DFT-PBE run on SiGeO4 in #109 (remark: doubtful: it includes the strain energy of another functional's geometry) finished: mixing enthalpy with respect to P42/mnm GeO2 and P42/mnm SiO2 = 23.82 meV/atom